Simulation summary

- t-zirconia, (100) face, film thickness 8.9 Å: optB88-vdW calculated bandgap energy 3.0 eV; vs observed: bulk ZrO2 (tetragonal, P42/nmc): band gap = 5.8 eV
- Sn2GeSi3P6, sheet: PBEsol (remark: doubtful) EA 4.3 eV
- bismuth pentafluoride (BiF₅) [I4/m], neutral interstitial hydrogen, 24-atom host supercell: PBE+D3(BJ) largest displacement of a host atom 0.406 Å
- hcp osmium, (101̄0) face, film thickness 14.2 Å: rev-vdW-DF2 calculated bandgap energy 0.0 eV; vs observed: bulk Os (P63/mmc): band gap = 0 eV (a metal, no gap)
- AuHO₂ [Pmn2₁]: r2SCAN (remark: doubtful: it includes the strain energy of another functional's geometry) ΔHf -0.3 eV/atom
- alpha-tungsten disilicide, (001) face, film thickness 7.8 Å: revPBE DOS within ~0.2 eV of EF 0.596 states/eV per atom
- MoSSe [Cm]: r2SCAN+D3(BJ) cell length a 12.87 Å, lattice parameter b 3.237 Å, c 5.604 Å, crystallographic density Dx 5.965 g cm⁻³, mean nearest-neighbour (NN) spacing 2.439 Å, cell angle beta (conventional cell) 99.07 degrees
- HfZrO4 [P21/c], (010) surface, 9.8 Å film: PBE0@PBE calculated Eg^dir 6.731 eV
- Nb₂Se₃ [P2₁/m], (010) face, film thickness 6.9 Å: RPBE DOS within ~0.2 eV of EF 0.453 states/eV per atom
- B₄P₃N [Cm]: LDA electron band mass 0.58 m₀
- Hf₃Zr₂TiN₆ [C2/m], (100) face, film thickness 14.2 Å: PBEsol work function 3.3 eV
- TaSn₂S₃Se₃ [Cm]: PBE+D3(BJ) DOS within ~0.2 eV of EF 0.217 states/eV per atom
- CuAl2-type Ta₂Ni, (101) face, film thickness 5.7 Å: PBE work function 4.2 eV
- TiGeN₂O [Cc]: AM05 mh* (harmonic average over directions) 1.861 m₀
- Fe₃Sn [P6₃/mmc], (0001) face, film thickness 8.5 Å: PBE (remark: doubtful: it includes the strain energy of another functional's geometry) surface energy γ 1.3 J/m^2
- Ge₂CSi₃N₈ [Pm]: SevenNet-l3i5 (machine-learned potential) ΔHf -0.4 eV/atom
- In₄NSb₃ [P4̄m2], cadmium on the indium site (next to 2 N), dopant: Cd, 12.5%: PBEsol DOS within ~0.4 eV of EF 0.243 states/eV per atom
- ThRhGa [P31m]: r2SCAN cell length a 7.182 Å, c 4.093 Å
- ditantalum nitride (Ta₂N) [I4₁/amd], (110) face, film thickness 7.7 Å: PBEsol DOS within ~0.2 eV of EF 0.735 states/eV per atom
- D03 triiron silicide, (110) face, film thickness 9.9 Å: r2SCAN work function 4.7 eV
- In2AlAs3 [Imm2]: LDA calculated bandgap energy 0.2 eV
- SnGe₆Pb [P3m1], bismuth on the germanium site (site 4 of 6), sublattice concentration 1/24: PBEsol (remark: doubtful: it includes the strain energy of another functional's geometry) substitution energy 0.7 eV
- In2GaAs3 [P3m1], Sb substituting for As (site 2 of 6), 1 in 18: PBEsol calculated energy gap between occupied and unoccupied states 0.000 eV
- InAl3As4 [R3m], Sn substituting for As (site 4 of 4), 25% Sn: HSE06 calculated energy gap between occupied and unoccupied states 0.000 eV